Calculated properties

Task: estimate the r²SCAN result for Sc₄CoCu₃ in #123.
Answer: density of states within about 0.4 eV of the Fermi energy 0.653 states/eV per atom, spin polarization around the Fermi energy 3.60 % and largest atomic spin magnetic moment 1.300 μB